According to r2SCAN+rVV10, interstitial Mg in alpha-GeSe (remark: this charge state isn't settled) has a Bader charge on Mg for defect charge state q = +2 of 1.65 e.
According to r²SCAN, Mg on the Hf site in ordered Hf0.5Zr0.5O2 (P2_1) (an ordered alloy) has a Bader charge on Mg for defect charge state q = +2 of 1.77 e, a Bader charge on Mg for defect charge state q = 0 of 1.77 e and a Bader charge on Mg for defect charge state q = -2 of 1.78 e.
According to r2SCAN+rVV10, a top Mg atom (originally bonded to 5 Cl) carrying 2 NMe2 (the surface has 2 Cl fewer) on MgCl2 surface with (10-14) orientation (1.56 nm² cell) has a Bader charge of the Mg atom of 1.72 e, a combined Bader charge of the ligands of -1.67 e, an outward displacement Δz of the magnesium atom of 0.29 Å, a smallest bond length linking the magnesium atom to the surface of 2.49 Å and a residual coordination number of the Mg atom to the surface of 3.
According to r²SCAN, a substitutional Mg dopant in diamond (C) (remark: this charge state isn't settled) has a Bader charge on Mg for defect charge state q = +1 of 1.60 e.
At the r²SCAN level, interstitial Mg in ceria (CeO2) (Fm-3m) shows a Bader charge on Mg for defect charge state q = +2 of 1.73 e.
According to r²SCAN, Mg on the Zr site in tetragonal ZrO2 has a Bader charge on Mg for defect charge state q = +2 of 1.78 e, a Bader charge on Mg for defect charge state q = 0 of 1.77 e and a Bader charge on Mg for defect charge state q = -2 of 1.77 e.
At the r2SCAN+rVV10 level, a top Mg atom (originally bonded to 5 O) carrying 2 OCH3 (the surface has 2 H on its O atoms) on unpassivated MgO(100) surface (1.41 nm² cell) (remark: a state may be metastable) shows a Bader charge of the Mg atom of 1.74 e, a combined Bader charge of the ligands of -1.71 e, an outward displacement Δz of the magnesium atom of 1.12 Å, a smallest bond length linking the magnesium atom to the surface of 1.98 Å and a residual coordination number of the Mg atom to the surface of 2.
At the r²SCAN level, Mg on the Be site in alpha-BeO (remark: may be far off, from a poor partition) shows a Bader charge on Mg for defect charge state q = 0 of 1.73 e and a Bader charge on Mg for defect charge state q = -2 of 1.71 e.
At the r²SCAN level, interstitial Mg in tetragonal PbTiO3 (P4mm) shows a Bader charge on Mg for defect charge state q = +2 of 1.72 e.
At the r²SCAN level, Mg on the In site in ZnInGaO4 (R3m) shows a Bader charge on Mg for defect charge state q = +1 of 1.76 e and a Bader charge on Mg for defect charge state q = -1 of 1.76 e.
At the r²SCAN level, Mg on the Sc site in C-type Sc2O3 (on the 24d site with 6 O neighbours at a mean 2.12 Å) shows a Bader charge on Mg for defect charge state q = +1 of 1.76 e and a Bader charge on Mg for defect charge state q = -1 of 1.76 e.
According to r²SCAN, Mg on Al's site in zinc-blende AlAs (F-43m) has a Bader charge on Mg for defect charge state q = -1 of 1.60 e.